DFT results

Within transition-state theory on optB88-vdW//r²SCAN+rVV10 (no better than guessing on published processes), the initial uptake of bis(1-dimethylamino-2-propoxo)copper with no inhibitor on bare Cu(111) vs. methylated amorphous SiO₂ standing in for SiOCH, σ(Si-CH₃) = 2.8 nm⁻², σ(OH) = 1.4 nm⁻² (precursor at 10 Pa) (remark: r2SCAN+rVV10 missed its lab check on sticking probabilities; first steps on ideal surfaces, not a film's selectivity; one patch of a glass that a learned potential made; the slab may have a lower form; this approach missed its lab check on selectivity; uptake on Cu(111) may be too high) is found to have a log10 of the ratio of the uptake rate on Cu(111) to that on SiOCH at 150 °C of 0.0, a log10 of the ratio of the uptake rate on Cu(111) to that on SiOCH at 250 °C of 0.0 and a log10 of the ratio of the uptake rate on Cu(111) to that on SiOCH at 350 °C of 0.0.

The reaction O-H* + Ru(EtCp)2 → O-Ru(EtCp)* + EtCpH (Ru(EtCp)2 = bis(ethylcyclopentadienyl)ruthenium) at a full inhibitor layer of butanethiol (bound by BuSH + OH* → C4H9S* + H2O; 4.1 per nm²), less one molecule per cell, on amorphous MoO₃, OH coverage 4.1 nm⁻² (native MoOx model) (1.46 nm² cell, gas at 10 Pa) was studied in transition-state theory on r²SCAN+rVV10 (remark: not checked against measurements; a spectator ligand has slipped on or left its metal; from a constrained structure, not a true saddle; one patch of a glass that a learned potential made; with estimated vibrations), where its Arrhenius Ea of the reaction from the adsorbed state at 250 °C equals 1.88 eV, its log10 of the frequency factor for reaction of the adsorbed molecule in s⁻¹ at 250 °C equals 13.2, its log10 k_fwd (k_fwd in s⁻¹, adsorbed reactant) at 250 °C equals -4.9 and its log10 of the reactive sticking coefficient at 250 °C equals -14.7.